Hf7SnO [P3m1] by r²SCAN => shear modulus 59 GPa, modulus of elasticity in tension 154 GPa
Ni7Pt4Zn2In3N2 (113) [P4/mmm], non-spin-polarized by r²SCAN => specific surface energy 1.4 J/m²
Ba6P2S3 [P-3m1] by r²SCAN+rVV10 => computed Eg 1.4 eV
GeAs2Se4 (201) [P42/m] by r²SCAN+rVV10 => specific surface energy 0.4 J/m²
Er2RhSi3 [P63/mmc] by r²SCAN+rVV10 (remark: 4f levels left out) => computed Eg 0.0 eV
LiCa7Fe8Te8O48 [P1] by r²SCAN+U => crystallographic density Dx 4.63 g/cm3, energy relative to competing phases 55 meV atom⁻¹
Th8Zn5Ga3Si10 (001) [Amm2] by r²SCAN => specific surface energy 0.9 J/m²
cadmium metaborate [Pccn] by HSE06 => formation energy -2.2 eV per atom
Tl3Lu3WO12 [R3], neutral O vacancy, O-rich by r²SCAN => defect formation enthalpy ΔHf 2.4 eV
CaBiCoSc2I4 [R3m] by r²SCAN+rVV10 => atomic volume 32 A^3/atom
BeZnGe2As4 [I-4] by r²SCAN => magnetic moment per atom 0.0 μB/atom
La16Ni8O33 [I-4] by r²SCAN (remark: with most of the surface rearranged) => elongation of the Wulff shape 1, flatness of the equilibrium crystal shape 1, average surface energy of the equilibrium crystal shape 1.11 J/m², ΔEf (5 nm particle) -2.821 eV per atom, ECS sphericity 0.94
Ru3Pt2 [P4/nmm] by r²SCAN => shear modulus 163 GPa, modulus of elasticity in tension 416 GPa
Ra2PoO4 [I4/mmm] by r²SCAN => formation energy -2.1 eV per atom
AlGe3V8O16 [P-4m2], neutral O vacancy, O-rich by r²SCAN => defect formation enthalpy ΔHf 4.1 eV
ZrCu2Si2 [Cmcm] by r²SCAN => crystallographic density Dx 6.22 g/cm3, energy relative to competing phases 90 meV atom⁻¹, cohesive energy per atom 4.97 eV per atom, DOS at the Fermi level 0.30 per eV per atom